Q: What does a mean-field microkinetic model on RPBE//rev-vdW-DF2 (worse than guessing on published processes) give for thermal Ir ALD on Ir(211) using (MeCp)Ir(COD) followed by NH₃ (doses: 10 Pa for 2 s then 100 Pa for 10 s, with 5 s purges, cod: 1,5-cyclooctadiene) (remark: this model missed its lab check; every site acts as a step edge in the model; the precursor already loosens a ligand as it lands; the model has no sink for the precursor's carbon, so any that stays limits growth)?
A: The minimum ALD-window substrate temperature (50–400 °C scanned) is 250 °C.

Q: What does rev-vdW-DF2 give for the (101̄1) face of vanadium disilicide (VSi₂) (P6₂22) (outer planes as cut: VSi/Si/Si2/Si at depths of 0.0/0.5/1.1/1.7 Å) (remark: not checked against measurements)?
A: The surface energy γ (at mid-range chemical potentials) is 2.4 J m-2, the surface energy γ (Si-poor limit) is 2.5 J m-2 and the surface energy γ (Si-rich limit) is 2.4 J m-2.

Q: What does transition-state theory on HSE06-D3(BJ)//r²SCAN+rVV10 give for H2 adsorbed on Si(100)-(2×1), with one H on each dimer atom, carrying the product of MoO2Br2 → MoOBr2(H)* + O* (with what it took from the surface in brackets) (1.18 nm² surface unit cell) (remark: not checked against measurements)?
A: The log10 of the rate coefficient for molecular desorption in s⁻¹ at 150 °C is 12.1, the log10 of the rate coefficient for molecular desorption in s⁻¹ at 250 °C is 12.1, the log10 of the rate coefficient for molecular desorption in s⁻¹ at 350 °C is 12.1 and the log10 of the rate coefficient for molecular desorption in s⁻¹ at 450 °C is 12.1.

Task: estimate the ωB97M-V//ωB97X-D3(BJ) result for the gas-phase dissociative electron attachment e⁻ + Bi(NMe2)2 → Bi(NMe2)⁻ + NMe2 (remark: not checked against measurements).
Answer: thermodynamic threshold energy at 0 K 0.32 eV

Q: What does DFT-HSE06 give for a complex of Zn-site Ga and a vacancy on the Zn sublattice in wurtzite zinc(II) oxide (charge 0, spin 1/2, about C1 symmetry, nucleus: Ga with 4 O at 1.80 to 1.90 Å, part of the defect, 4.77 Å from the atom with the most spin) (remark: the isotropic part lacks core polarization)?
A: The gallium-69 hyperfine parameter along the principal axis of weakest coupling is -0.46 MHz, the middle principal value of A(⁶⁹Ga) by magnitude is -0.88 MHz and the ⁶⁹Ga A-tensor eigenvalue of largest magnitude is -0.94 MHz.

Task: estimate the HSE06 ΔSCF on r²SCAN+rVV10 geometries result for a surface Zr atom (bonded to 6 O, and to Cl of the adsorbate; 1.7 Å below the adsorbate-free surface's top heavy atom) beside reacted HCl (split into Cl (on Zr) and H (on O)) on monoclinic ZrO₂(1̄11) hydroxylated to 4.5 bridged OH groups/nm² (θ = 0.75 nm⁻²) (remark: its lab check passed, but had no case like this; other products may be lower; less sure for a transition metal in a compound).
Answer: Zr 3d5/2 CLS relative to the substrate component 0.13 eV

Q: What does r²SCAN+rVV10 give for the etch step *TaCl3 + *Cl → TaCl4(g) (the Ta is an adatom, and takes Cl from the terrace) on Ta(110) with 0.8×10¹⁴ Cl/cm² on its terrace (surface unit cell of 1.23 nm²) (remark: its electronic state is in doubt)?
A: The r(Ta-Cl) at the TS, bond formed is 2.84 Å, the Ta–Cl separation at the saddle point (shortest of 3 bonds broken in the reaction) is 2.54 Å, the Ta–Cl separation at the saddle point (longest of 3 bonds broken in the reaction) is 4.35 Å and the minimum possible magnitude of the TS imaginary frequency is 93 1/cm.

Task: estimate the transition-state theory on r²SCAN+rVV10 (no better than guessing on published processes) result for the initial uptake of HfI4 after the inhibitor acetylacetone (enol) (100 Pa; a layer with a one-molecule gap in each cell wherever it stays) on clean copper (111) versus OH-terminated amorphous SiO₂ (4.1 OH/nm²) (P_prec = 10 Pa) (remark: this method missed its lab check on sticking probabilities; first steps on ideal surfaces, not a film's selectivity; one patch of a glass that a learned potential made; the reference surface relaxed to a lower form; the slab has a lower form; this approach missed its lab check on selectivity; uptake on Cu(111) may be too high).
Answer: log10 of the relative uptake rate on Cu(111) versus SiO₂ at 150 °C 0.0, log10 of the relative uptake rate on Cu(111) versus SiO₂ at 250 °C 0.0 and log10 of the relative uptake rate on Cu(111) versus SiO₂ at 350 °C 0.0